Simulation summary

formula  symmetry  method  theoretical E_gap [eV]
HfZr2VN4  Pmm2  MS2  0.00